According to DFT (PBEsol), Ba4Se3Te (space group Pmmm) has a hole conductivity effective mass (directional harmonic mean) of 0.438 m_e, a shear modulus (VRH average) of 21.31 GPa, a VRH Young's modulus of 53.80 GPa, a VRH Poisson's ratio of 0.262, a polycrystalline longitudinal sound velocity of 3.583 km s⁻¹ and a S-wave velocity of the polycrystalline material of 2.034 km s⁻¹.